DFT-HSE06 run on AlSnSbO6 (P312) finished: theoretical least direct gap = 3.55 eV
r²SCAN+rVV10 run on Eu2SnBr6 (P-3m1) finished: volume = 31.9 Å³/atom
r²SCAN+rVV10 run on RbCuCdI6 (P2) finished: density = 4.52 g/cm³, energy above competing phases = 94 meV/atom, cohesive energy = 2.27 eV/atom
DFT-r2SCAN run on stannite Cu2HgGeS4 finished: density-of-states mass of the electrons = 0.09 mₑ, electron mass in the lightest direction = 0.09 mₑ, electron mass in the heaviest direction = 0.11 mₑ, electrons' distance to the next band at their edge = 2.04 eV, density-of-states mass of the holes = 1.46 mₑ, hole mass in the lightest direction = 0.84 mₑ
an independent-particle absorption spectrum (r²SCAN, shifted to G0W0's gap) run on Sn2OF2 (C2/m), gap: G0W0, wavelength: 589, thickness: 500 finished: theoretical height of the onset of absorption above the band gap = 0.12 eV, refractive index at 589 nm = 2.00, birefringence at 589 nm = 0.156
DFT-r2SCAN run on RaSbO3 (Fm-3m) finished: electronic permittivity = 6.08
DFT-PBEsol run on CoBe (Pm-3m) finished: formation energy = -0.32 eV/atom
at 0 K, r²SCAN+rVV10 run on LiBaAgSe2 (P3m1) finished: largest clamped Pockels coefficient r = 4.83 pm/V, largest clamped n³r = 68.4 pm/V, clamped n³r over the permittivity along the field in the best direction = 6.01 pm/V